Computed values

Compound, Case, Theory, Remark, Result
F-terminated amorphous HfO2 (6.7 F nm⁻²), "reaction C4H9S* → C4H8 + S* + H* at a full inhibitor layer of butanethiol (bound by BuSH + F* → C4H9S* + HF; 4.2 per nm²), A = 1.19 nm² per cell", transition-state theory on HSE06-D3(BJ)//r²SCAN+rVV10, r2SCAN+rVV10 missed its lab check on layers' densities and losses; one patch of a glass that a learned potential made; the slab has a lower form, "forward Arrhenius activation energy at 250 °C 2.29 eV; lg(k_forward/s⁻¹) at 250 °C -8.9; log10 k_r (reverse reaction, k_r in s⁻¹) at 250 °C 0.7; k_B T² d ln k_des/dT for the gaseous product at 250 °C 0.50 eV; log10 of the desorption rate constant of the gaseous product in s⁻¹ at 250 °C 11.5"
bare W(110), "reaction [C8H17S]* + HfCp(NMe2)3 → NMe2* + [C8H17S]Hf(C5H5)(NMe2)2 (HfCp(NMe2)3 = (cyclopentadienyl)tris(dimethylamido)hafnium) at a full inhibitor layer of 1-octanethiol (bound by OctSH → C8H17S* + ½ H2; 6.1 per nm²), 1.48 nm² cell, gas at 10 Pa", transition-state theory on optB88-vdW//r²SCAN+rVV10, "not checked against measurements; an inhibitor lifts off the surface, over an unknown barrier; from a constrained structure, not a true saddle; the final products' energy is unknown; with estimated vibrations", "log10 of the net turnover frequency in s⁻¹ at 150 °C, neglecting competing reactions -128.5; log10 of the net turnover frequency in s⁻¹ at 250 °C, neglecting competing reactions -105.3; log10 of the net turnover frequency in s⁻¹ at 350 °C, neglecting competing reactions -89.5"